TaZrMoS6 (space group P3m1) by rVV10 -> volume 20.3 Å³/atom